crystal, symmetry, case, functional, result
In4TeSeS2, R3m, -, PBE+D3(BJ), lattice parameter a 4.035 Å; unit cell dimension c 49.42 Å
Ag2BaSe4Sn, I222, "point defect Cd_Ag, x_Cd = 25%", PBE, lattice parameter a 7.210 Å; lattice constant b 7.678 Å; unit cell dimension c 8.565 Å; change in cell volume per atom 0.379 %